Computed values

formula, symmetry, method, result
PtSnSe4, P-3m1, HSE06+D3, magnetization M 0.0 μ_B/atom
Ac4As3, I-43d, r²SCAN+rVV10, highest magnetic moment on any atom 0.12 Bohr magnetons; J_s 0.09 T; magnitude of the spin polarization at the Fermi level 36 %
PbSnSe2, P2_1/c, r²SCAN+rVV10, calculated band gap 1.0 eV
Nb3W2S10, P-3m1, DFT (r2SCAN), volume 20 Å³ per atom